Computed values

compound	case	functional	remark	Hill average of the bulk modulus, KH [GPa]	shear modulus (Voigt–Reuss–Hill average) [GPa]
polar Pca2₁ Hf0.5Zr0.5O2 containing Co on 6.25% of cation sites together with compensating O-site vacancies on 3.12% of O sites	cell and ions relaxed to zero stress, single Hf15Zr15Co2O62 SQS cell	DFT-PBEsol	not checked against measurements; the gap is narrow, which makes responses unsure	204	93
polar orthorhombic (Pca21) ZrO2 with Si on 6.25% of the cation sites and uncompensated vacancies on 3.12% of the O sites	stress-free, one quasi-random Zr30Si2O62 cell	r²SCAN+rVV10	not checked against measurements	200	88
polar orthorhombic (Pca21) ZrO2 with Ga on 6.25% of the cation sites and Nb on 6.25% of the cation sites	cell and ions relaxed to zero stress, single Zr28Ga2Nb2O64 SQS cell	DFT-PBEsol	not checked against measurements	190	94
tetragonal ZrO2 in P42/nmc with La at 3.12% and Gd at 3.12% of the cation sites and O vacancies at 1.56% of the O sites for charge neutrality	cell and ions relaxed to zero stress, single Zr30LaGdO63 SQS cell	r²SCAN+rVV10	not checked against measurements	186	70
dual cation-doped m-Hf0.5Zr0.5O2 (P21/c) with Al on 12.5% and Ce on 6.25% of cation sites and charge-compensating vacancies on 3.12% of O sites	cell and ions relaxed to zero stress, single Hf13Zr13Al4Ce2O62 SQS cell	r²SCAN+rVV10	not checked against measurements	187	86
polar Pca2₁ Hf0.5Zr0.5O2 containing Ba on 9.38% of cation sites together with compensating O-site vacancies on 4.69% of O sites	cell and ions relaxed to zero stress, single Zr15Hf14Ba3O61 SQS cell	DFT-PBEsol	not checked against measurements; a more distorted form of the stress-free polar phase is lower	175	68
polar Pca2₁ HfO2 containing Y on 18.8% of cation sites together with compensating O-site vacancies on 4.69% of O sites	cell and ions relaxed to zero stress, single Hf26Y6O61 SQS cell	DFT (r2SCAN)	not checked against measurements; the polar phase is strongly distorted	207	91
P21/c monoclinic HfO2 with cation-site Gd (6.25%) and anion-site F (3.12%)	cell and ions relaxed to zero stress, single Hf30Gd2O62F2 SQS cell	r²SCAN+rVV10	not checked against measurements	184	97
polar Pca2₁ HfO2 containing Mg on 9.38% of cation sites together with compensating O-site vacancies on 4.69% of O sites	cell and ions relaxed to zero stress, single Hf29Mg3O61 SQS cell	DFT (LDA)	not checked against measurements; uncertain, as one strain is very soft	205	71
ZrO2:Ge (polar orthorhombic, Pca2_1) with Ge on 3.12% of cation sites and 1.56% of O sites vacant, the vacancies uncompensated	cell and ions relaxed to zero stress, single Zr31GeO63 SQS cell	hybrid DFT (HSE06)	not checked against measurements	193	102
polar orthorhombic Hf0.5Zr0.5O2 (space group 29) with a cation-site Ge fraction of 3.12%	cell and ions relaxed to zero stress, single Zr16Hf15GeO64 SQS cell	DFT (r2SCAN)	not checked against measurements	202	105
P42/nmc tetragonal ZrO2 containing 3.12% calcium and 3.12% molybdenum on the metal sites	cell and ions relaxed to zero stress, single Zr30CaMoO64 SQS cell	r²SCAN+rVV10	not checked against measurements	185	66
Tb-doped, O-deficient tetragonal ZrO2 (P42/nmc) with Tb on 6.25% of cation sites and compensating vacancies on 1.56% of O sites	cell and ions relaxed to zero stress, single Zr30Tb2O63 SQS cell	r²SCAN+rVV10	not checked against measurements	194	77
t-ZrO2 (space group P42/nmc) with 3.12% Ca on cation sites, 1.56% compensating V_O and 1.56% uncompensated V_O, each per O site	cell and ions relaxed to zero stress, single Zr31CaO62 SQS cell	r²SCAN+rVV10	not checked against measurements	188	72
polar orthorhombic (Pca21) Hf0.5Zr0.5O2 with Ga on 12.5% of the cation sites and Nb on 12.5% of the cation sites	stress-free, one quasi-random Hf12Zr12Ga4Nb4O64 cell	r²SCAN+rVV10	not checked against measurements; uncertain, as one strain is very soft	163	91
yttrium-doped Hf0.5Zr0.5O2, monoclinic P21/c polymorph, 12.5% cation-site substitution, 3.12% of O sites vacant as compensation	cell and ions relaxed to zero stress, single Hf14Zr14Y4O62 SQS cell	r²SCAN+rVV10	not checked against measurements	186	89
ZrO2:Ge (polar orthorhombic, Pca2_1) with Ge on 3.12% of cation sites and 3.12% of O sites vacant, the vacancies uncompensated	cell and ions relaxed to zero stress, single Zr31GeO62 SQS cell	DFT (r2SCAN)	not checked against measurements	189	96
HfO2 (polar orthorhombic, No. 29) doped with Ta on 6.25% of cation sites and N on 3.12% of anion sites	cell and ions relaxed to zero stress, single Hf30Ta2O62N2 SQS cell	DFT (LDA)	not checked against measurements	241	121
polar orthorhombic (Pca21) Hf0.5Zr0.5O2 with La on 12.5% of the cation sites, Si on 6.25% of the cation sites and compensating vacancies on 3.12% of the O sites	stress-free, one quasi-random Hf13Zr13La4Si2O62 cell	r²SCAN+rVV10	not checked against measurements	169	66
indium-doped Hf0.5Zr0.5O2, monoclinic P21/c polymorph, 18.8% cation-site substitution, 4.69% of O sites vacant as compensation	cell and ions relaxed to zero stress, single Hf13Zr13In6O61 SQS cell	r²SCAN+rVV10	not checked against measurements	189	85
polar orthorhombic ZrO2 (space group 29) with a cation-site Sn fraction of 6.25%	cell and ions relaxed to zero stress, single Zr30Sn2O64 SQS cell	DFT (LDA)	not checked against measurements	215	108
dysprosium-doped HfO2, monoclinic P21/c polymorph, 6.25% cation-site substitution, 1.56% of O sites vacant as compensation	cell and ions relaxed to zero stress, single Hf30Dy2O63 SQS cell	r²SCAN+rVV10	not checked against measurements	198	97
ZrO2:Ba,Nb (3.12 and 6.25 cat%, respectively) in the monoclinic P21/c phase	cell and ions relaxed to zero stress, single Zr29Nb2BaO64 SQS cell	r²SCAN+rVV10	not checked against measurements	160	89
polar orthorhombic (Pca21) HfO2 with La on 12.5% of the cation sites and Ta on 12.5% of the cation sites	stress-free, one quasi-random Hf24La4Ta4O64 cell	DFT (LDA)	not checked against measurements; uncertain, as one strain is very soft	203	99